First-principles data

Crystal; Space group; System; Method; Remark; Result
manganese scandium chromium telluride (MnScCr2Te6); P-31m; -; r2SCANh; -; computed E_gap 0.00 eV
manganese iridium copper telluride (Mn3IrCu3Te); C2/m; -; r2SCAN; -; "modulus of rigidity (G) 42 GPa; modulus of elasticity in tension 113 GPa"
V3CoNi2Si3; Amm2; -; PBEsol; -; formation energy -0.61 eV per atom
CuSiO3; Pbam; -; r2SCAN+U; the magnetic order is undecided; "maximum on-site magnetic moment 0.74 μ_B; magnetic polarization J 0.00 T; energetic preference for ferromagnetism over the lowest-lying alternative ordering -0.4 meV per magnetic atom"
Ta3Au2Se; P4/nmm; -; r2SCAN+rVV10; -; volume per atom 18.1 A^3/atom
Co2Mn3O8; Pmn21; -; r2SCAN+U; -; computed E_gap 1.53 eV
LaThFe4Ge3Si; Amm2; -; r2SCAN; the magnetic order is undecided; "maximum on-site magnetic moment 2.58 μ_B; magnetic polarization J 0.00 T; absolute DOS spin polarization at E_F 0.00 %; energetic preference for ferromagnetism over the lowest-lying alternative ordering -1.2 meV per magnetic atom"
Y3N; P3m1; -; r2SCAN; the magnetic order is undecided; net spin moment 0.00 μ_B/atom
Ag-Zn compound Ag2Zn; P-3m1; no spin; r2SCAN+rVV10; -; formation energy -0.01 eV per atom
GeSeS; P21/c; -; r2SCAN+rVV10; -; volume per atom 27.1 A^3/atom
Rb2ZnSb2Te5; P21/m; -; HSEsol; -; "computed direct gap E_g^dir 1.21 eV; computed electronic band gap E_g with SOC included 0.94 eV; calculated density 5.27 g/cc; energy above the convex hull of competing phases 5 meV per atom"
CaNiMoO4(O2); P-1; -; r2SCAN+U; -; "calculated density 4.48 g/cc; energy above the convex hull of competing phases 138 meV per atom"
Bi2Cd2Mn3In2Ga2Te8; Pmm2; -; r2SCAN+rVV10; -; bulk modulus 35 GPa
lanthanum ruthenium nitride (La2RuN3); Immm; -; r2SCAN; -; "maximum on-site magnetic moment 0.99 μ_B; magnetic polarization J 0.00 T; absolute DOS spin polarization at E_F 0.00 %; energetic preference for ferromagnetism over the lowest-lying alternative ordering -85 meV per magnetic atom"
HgTeS3; P21; -; r2SCAN; -; net spin moment 0.00 μ_B/atom
YV4O8; P21/c; element: Li; derived from the filling of voids (a learned potential's choice of filling); -; interstitial lithium storage capacity 63 mAh/g